Calculated properties

Compound	Symmetry	System	Theory	Remark	Result
SiO2 on the polar faces of 4H-SiC	-	C atom (bonded to 1 H at 1.09 Å and 3 Si at 1.86 to 1.87 Å; bonded to the added H; 3.9 Å into the 4H-SiC from the interface at the Si face (0001) of 4H-SiC) at a Si vacancy with added 3 H (charge -1; 3.4 Å into the 4H-SiC from the interface at the Si face (0001) of 4H-SiC) in a stack	r²SCAN ΔSCF on HSE06 geometries	atoms' shifts narrowly missed their lab check; one small model of the interface	C 1s BE shift (reference: mean peak position inside defect-free 4H-SiC) -0.45 eV
hydroxylated monoclinic ZrO2(-111), with 4.5 bridging OH per nm²	-	C atom (bonded to 2 O, and to O and Zr of the surface) of intact adsorbed CO2, coverage 0.75 per nm²	r²SCAN ΔSCF on r²SCAN+rVV10 geometries	not checked against measurements; a bond of the surface opens; less sure, as electrons probably drifted into a level that the hole pulls down	C 1s CLS relative to C coordinated to 2 O in an isolated CO2 molecule -3.23 eV; screening contribution to the C 1s binding energy shift with respect to C bound to 2 O atoms in gaseous CO2 -2.93 eV
pristine Cu(111)	-	C atom (bonded to 3 H and Si; one of 3 alike) of intact adsorbed SiMe3(NH2), surface concentration Γ = 1.14 nm⁻²	RPBE ΔSCF on r²SCAN+rVV10 geometries	not checked against measurements; the hole is probably overscreened in this small cell	core-level C 1s binding-energy shift (relative to C bonded to 3 H and Si in gaseous SiMe3(NH2), after adding the adsorbate-free surface's work function) -0.71 eV
pristine Ta(110)	-	C atom (in C3H9Si; bonded to 3 H and Si) of reacted SiHMe3 (split into C3H9Si (on Ta) and H (on Ta)), surface concentration Γ = 0.81 nm⁻²	r²SCAN ΔSCF on r²SCAN+rVV10 geometries	not checked against measurements; other products may be lower	core-level C 1s binding-energy shift (relative to C bonded to 3 H and Si in gaseous SiHMe3, after adding the adsorbate-free surface's work function) -1.21 eV; initial-state part of the C 1s shift (relative to C bonded to 3 H and Si in gaseous SiHMe3, after adding the adsorbate-free surface's work function) 1.11 eV; final-state (screening) part of the C 1s shift (relative to C bonded to 3 H and Si in gaseous SiHMe3, after adding the adsorbate-free surface's work function) -2.32 eV
bare monoclinic HfO2(-111)	-	C atom (in C4H12NSi; bonded to 3 H and N; one of 2 alike) of reacted SiMe2(NMe2)2 (split into C4H12NSi (on Hf and O) and C2H6N (on Hf)), coverage 0.76 per nm²	HSE06 ΔSCF on r²SCAN+rVV10 geometries	not checked against measurements; other products may be lower	C 1s core-level binding energy minus that of C bonded to 3 H and one N in SiMe2(NMe2)2(g) 0.28 eV
(101) surface of α-cristobalite SiO2 bearing 2.4 trimethylsiloxy and 2.4 OH groups per square nanometer	-	C atom (in C10H10Ni; bonded to H, 2 C and Ni; one of 8 alike) of reacted NiCp2 (turned into C11H13Ni (with CH3 from the slab, on Si)), surface concentration Γ = 0.61 nm⁻²	r²SCAN ΔSCF on r²SCAN+rVV10 geometries	not checked against measurements; one of several forms of this termination; other products may be lower	C 1s CLS relative to C coordinated to 4 H in an isolated CH4 molecule -1.96 eV; initial-state contribution to the C 1s core-level shift relative to C bonded to 4 H in gas-phase CH4 0.47 eV; screening contribution to the C 1s binding energy shift with respect to C bound to 4 H atoms in gaseous CH4 -2.43 eV
pristine Mo(110)	-	C atom (in CH3Si; bonded to 3 H and Si) of reacted SiMeCl3 (split into CH3Si (on Mo) and 3 × Cl (on Mo)), surface concentration Γ = 0.89 nm⁻²	r²SCAN ΔSCF on r²SCAN+rVV10 geometries	not checked against measurements; other products may be lower	core-level C 1s binding-energy shift (relative to C bonded to 3 H and Si in gaseous SiMeCl3, after adding the adsorbate-free surface's work function) -2.21 eV; initial-state part of the C 1s shift (relative to C bonded to 3 H and Si in gaseous SiMeCl3, after adding the adsorbate-free surface's work function) 0.05 eV; final-state (screening) part of the C 1s shift (relative to C bonded to 3 H and Si in gaseous SiMeCl3, after adding the adsorbate-free surface's work function) -2.26 eV
hydroxylated α-Al2O3(0001) slab carrying 15.3 bridging OH groups per square nanometer of surface	-	C atom (in a molecule with no bond to the surface; bonded to 2 H and 2 C; one of 2 alike) of intact adsorbed BuNH2, surface concentration Γ = 0.73 nm⁻²	r²SCAN ΔSCF on r²SCAN+rVV10 geometries	not checked against measurements	core-level C 1s binding-energy shift (relative to C bonded to 2 H and 2 C in gaseous BuNH2, a mean over 2 such atoms) -0.93 eV; initial-state part of the C 1s shift (relative to C bonded to 2 H and 2 C in gaseous BuNH2, a mean over 2 such atoms) -0.07 eV; final-state (screening) part of the C 1s shift (relative to C bonded to 2 H and 2 C in gaseous BuNH2, a mean over 2 such atoms) -0.86 eV
H-covered Ru(0001) (θ = 1 ML, fcc sites)	-	C atom (in C12H33HfN4, which has no bond to the surface; bonded to 3 H and N; C-N 1.45 Å; one of 3 alike) of reacted Hf(NEtMe)4 (turned into C12H33HfN4 (with H from the slab, with no bond to the surface)), surface concentration Γ = 0.63 nm⁻²	PBEsol ΔSCF on r²SCAN+rVV10 geometries	not checked against measurements; other products may be lower; the hole is probably overscreened in this small cell; a charge-transfer final state, so the main line may lie higher	core-level C 1s binding-energy shift (relative to C bonded to 3 H and N in gaseous Hf(NEtMe)4, a mean over 4 such atoms, after adding the adsorbate-free surface's work function) 1.25 eV
hydroxylated (111) surface of MgO with a bridging OH coverage of 13.1 nm⁻²	-	C atom (bonded to 3 H and C; one of 2 alike) of intact adsorbed ZnEt2, surface concentration Γ = 1.09 nm⁻²	PBEsol ΔSCF on r²SCAN+rVV10 geometries	not checked against measurements	core-level C 1s binding-energy shift relative to C bonded to 3 H and C in gaseous ZnEt2 -2.46 eV
β-Si3N4(0001) with 6.0 NH2 and 6.0 NH per nm²	-	C atom (in C12H29N3Ta; bonded to 3 H and C; one of 7 alike) of the adsorbed product of the step N-H* + Ta(NtBu)(NEt2)3 → N-Ta(NtBu)(NEt2)2* + HNEt2, coverage 0.67 per nm²	r²SCAN ΔSCF on r²SCAN+rVV10 geometries	not checked against measurements; the product may have lower forms	core-level C 1s binding-energy shift (relative to C bonded to 3 H and C in gaseous Ta(NtBu)(NEt2)3, C-C 1.53 Å) -0.68 eV; initial-state part of the C 1s shift (relative to C bonded to 3 H and C in gaseous Ta(NtBu)(NEt2)3, C-C 1.53 Å) 0.01 eV; final-state (screening) part of the C 1s shift (relative to C bonded to 3 H and C in gaseous Ta(NtBu)(NEt2)3, C-C 1.53 Å) -0.69 eV
C	Fd-3m	N on C's site next to S on C's site, charge +1, atom: C with 3 C at 1.51 to 1.54 Å and 1 S at 1.68 Å, 1.7 Å from the defect	PBEsol ΔSCF on r²SCAN geometries	such values missed their lab check; one k-point can split like atoms by about 0.3 eV	C 1s binding energy shift with respect to the pristine bulk 1.48 eV
bare W(110)	-	C atom (bonded to 3 H and N; one of 8 alike) of intact adsorbed Hf(NMe2)4, coverage 0.88 per nm²	r²SCAN ΔSCF on r²SCAN+rVV10 geometries	not checked against measurements; at best metastable, as a reacted form is lower; the hole is probably overscreened in this small cell; a charge-transfer final state, so the main line may lie higher	core-level C 1s binding-energy shift (relative to C bonded to 3 H and N in gaseous Hf(NMe2)4, a mean over 8 such atoms, after adding the adsorbate-free surface's work function) 0.49 eV; final-state (screening) part of the C 1s shift (relative to C bonded to 3 H and N in gaseous Hf(NMe2)4, a mean over 8 such atoms, after adding the adsorbate-free surface's work function) -1.45 eV
unfunctionalized (0001) face of hexagonal La2O3	-	C atom (bonded to 3 H and C) of intact adsorbed EtSH, surface concentration Γ = 0.83 nm⁻²	r²SCAN ΔSCF on r²SCAN+rVV10 geometries	not checked against measurements; at best metastable, as a reacted form is lower; a little less sure, as it converged slowly	C 1s core-level shift (CLS) with respect to carbon bonded to 3 H and one C in the free ethanethiol molecule -0.83 eV; final-state (screening) part of the C 1s shift (relative to C bonded to 3 H and C in gaseous EtSH) -1.12 eV
fluorinated wurtzite ZnO(0001), with 5.6 bridging F per nm²	-	C atom (in C2H3O2; bonded to 2 O and C) of reacted acetic acid (split into C2H3O2 (on Zn) and H (on F)), surface concentration Γ = 0.92 nm⁻²	PBEsol ΔSCF on r²SCAN+rVV10 geometries	not checked against measurements; the slab has an unscreened polarization field; other products may be lower; less sure, as electrons probably drifted into a level that the hole pulls down	ΔBE(C 1s) vs. C bonded to 2 O and C in AcOH(g) -1.43 eV
bare TiO2 anatase (101) surface	-	C atom (in C3H7O; bonded to H, O and 2 C) of the adsorbed product of the step Ti(OiPr)4 → Ti(OiPr)3* + OiPr*, surface concentration Γ = 0.86 nm⁻²	r²SCAN ΔSCF on r²SCAN+rVV10 geometries	not checked against measurements; the product may have lower forms	core-level C 1s binding-energy shift (relative to C bonded to H, O and 2 C in gaseous Ti(OiPr)4) -0.09 eV; initial-state part of the C 1s shift (relative to C bonded to H, O and 2 C in gaseous Ti(OiPr)4) 1.14 eV; final-state (screening) part of the C 1s shift (relative to C bonded to H, O and 2 C in gaseous Ti(OiPr)4) -1.23 eV
bare Ir(111)	-	C atom (in C2H6N; bonded to 3 H and N; one of 4 alike) of the adsorbed product of the step Ti(NMe2)3* → Ti(NMe2)2* + NMe2* (earlier: Ti(NMe2)4 dissociates at its bond to NMe2), coverage 0.98 per nm²	PBEsol ΔSCF on r²SCAN+rVV10 geometries	not checked against measurements; the product may have lower forms	core-level C 1s binding-energy shift (relative to C bonded to 3 H and N in gaseous Ti(NMe2)4, a mean over 8 such atoms, after adding the adsorbate-free surface's work function) -0.31 eV
2×1-reconstructed Si(100) slab with both atoms of every dimer singly F-terminated	-	C atom (in C4H10Al; bonded to 2 H, C and Al; one of 2 alike) of reacted AlEt3 (split into C4H10AlF (with F from the slab, on F) and C2H5 (on Si)), surface concentration Γ = 0.85 nm⁻²	HSE06 ΔSCF on r²SCAN+rVV10 geometries	not checked against measurements; other products may be lower	ΔBE(C 1s) vs. C bonded to 2 H, C and Al in AlEt3(g) -0.39 eV
clean NiSi(010) surface (indexed in Pnma with b as the shortest axis)	-	C atom (bonded to 2 H, C and Zn) of intact adsorbed ZnEt2, surface concentration Γ = 0.44 nm⁻²	PBEsol ΔSCF on r²SCAN+rVV10 geometries	not checked against measurements; the thin slab distorts; the surface is metastable, as it has a lower form; at best metastable, as a reacted form is lower	core-level C 1s binding-energy shift (relative to C bonded to 2 H, C and Zn in gaseous ZnEt2, after adding the adsorbate-free surface's work function) -1.56 eV
hydroxylated cubic bixbyite In2O3(111) (3.4 bridging OH/nm²)	-	C atom (in C12H33HfN4; bonded to 3 H and N; C-N 1.48 Å) of reacted Hf(NEtMe)4 (turned into C12H33HfN4 (with H from the slab, on O)), surface concentration Γ = 0.56 nm⁻²	HSE06 ΔSCF on r²SCAN+rVV10 geometries	not checked against measurements; other products may be lower	C 1s CLS referenced to C bonded to 3 H and N in free Hf(NMeEt)4, average of 4 like atoms -0.16 eV
clean InP(110) slab	-	C atom (in CH3O; bonded to 3 H and O) of the adsorbed product of the step MeOH → OMe* + H* (MeOH dissociates at a bond to H), surface concentration Γ = 0.68 nm⁻²	PBEsol ΔSCF on r²SCAN+rVV10 geometries	not checked against measurements; the product may have lower forms	C 1s XPS chemical shift from C bound to 3 H and one O in gaseous methanol -2.53 eV
gaseous butanethiol (BuSH)	-	C atom (bonded to 2 H and 2 C; the lower in binding energy of 2 such), isolated molecule	all-electron r²SCAN ΔSCF on r²SCAN+rVV10 geometries	-	C 1s CLS relative to C coordinated to 4 H in an isolated CH4 molecule -0.20 eV
GaN(0001) with OH (θ = 3/4) and H2O (θ = 1/4) coadsorbed on separate top-layer Ga atoms	-	C atom (in C5H16NSi, which has no bond to the surface; bonded to 3 H and Si; C-Si 1.85 Å; one of 2 alike) of reacted SiMe3(NMe2) (turned into C5H16NSi (with H from the slab, with no bond to the surface)), surface concentration Γ = 0.95 nm⁻²	PBEsol ΔSCF on r²SCAN+rVV10 geometries	not checked against measurements; the slab has an unscreened polarization field; the surface is metastable, as it has a lower form; other products may be lower	ΔBE(C 1s) vs. C bonded to 3 H and 1 Si in Me3SiNMe2(g) 0.23 eV
4H-SiC	P63mc	As on Si's site next to C on Si's site, 4H polytype, charge +1, on the Si site with 4 C at 1.88 to 1.89 Å, atom: C with 4 C at 1.67 to 1.68 Å, part of the defect	PBEsol ΔSCF on r²SCAN geometries	such values missed their lab check	C 1s binding energy minus its site-averaged value in the defect-free lattice 3.74 eV